Simulation summary

| Crystal | Symmetry | Functional | Remark | Result |
|---|---|---|---|---|
| BaHBrCl | No. 6 | r2SCAN | - | average high-frequency dielectric constant 2.989; directionally averaged long-wavelength refractive index 1.729 |
| Cu₂ScLuO₂Te₂ | No. 99 | PBEsol | doubtful: two programs disagree under PBEsol | average high-frequency dielectric constant 11.66 |